Simulation summary

amorphous form of ZrF$_4$, top Zr atom (originally bonded to 6 F) carrying 1 Br (the surface has 1 F fewer), cell area 1.39 nm²
functional: r2SCAN+rVV10
remark: one site of one small amorphous model
q$_{Bader}$(Zr): 2.75 e
distance the Zr atom is displaced outwards: 0.00 Å
shortest Zr–surface bond length: 2.02 Å
CN of Zr to the surface (remaining bonds, excluding ligands): 5